Task: estimate the r2SCAN meta-GGA result for ZrRhGe (F-43m).
Answer: net magnetization 0.00 μ_B/atom

Task: estimate the r2SCAN meta-GGA result for NiGe (nickel germanide) (P6₃/mmc).
Answer: net magnetization 0.00 μ_B/atom

Task: estimate the r2SCAN meta-GGA result for Zr4Mn3Fe3Ni2 (P63/mmc) (remark: the magnetic order is undecided).
Answer: net magnetization 0.71 μ_B/atom

Task: estimate the r2SCAN+U result for Cu₆Ge₅O₁₄(BO₃)F (P1).
Answer: net magnetization 0.00 μ_B/atom

Q: What does r2SCAN meta-GGA give for CaBeBCN (P4/mbm)?
A: The net magnetization is 0.00 μ_B/atom.

Q: What does DFT (PBEsol) give for V₅Se₈ (vanadium selenide) (P1̄)?
A: The net magnetization is 0.00 μ_B/atom.

Task: estimate the r2SCAN+rVV10 result for Bi₂O₂SeCl (P4/nmm).
Answer: net magnetization 0.00 μ_B/atom

Q: What does r2SCAN meta-GGA give for LaPdSbO (P4/nmm)?
A: The net magnetization is 0.00 μ_B/atom.

Task: estimate the r2SCAN+rVV10 result for PbHg₁₀RuSe₄S₈ (P1).
Answer: net magnetization 0.00 μ_B/atom

Task: estimate the r2SCAN+D4 result for Mo₂Si₂Te₇ (P312).
Answer: net magnetization 0.00 μ_B/atom

Task: estimate the BEEF-vdW result for B2 FeCo (Pm-3m).
Answer: net magnetization 2.30 μ_B/atom
In the lab, FeCo (Pm-3m) shows a saturation moment per atom of 2.42 μB (ordered alloy).

Q: What does r2SCAN meta-GGA give for BaNi₂P₄ (barium nickel phosphide) (I4/mmm)?
A: The net magnetization is 0.00 μ_B/atom.

Task: estimate the r2SCAN meta-GGA result for LaCeLuPN5 (Fmmm).
Answer: net magnetization 0.00 μ_B/atom

Q: What does r2SCAN+rVV10 give for Li₃Al₃Sb₄ (lithium aluminum antimonide) (P4̄2m)?
A: The net magnetization is 0.00 μ_B/atom.

Q: What does r2SCAN+rVV10 give for NaBH₄ (P4₂/nmc)?
A: The net magnetization is 0.00 μ_B/atom.

Task: estimate the r2SCAN meta-GGA result for Rb₆OSeF₂ (R3̄).
Answer: net magnetization 0.00 μ_B/atom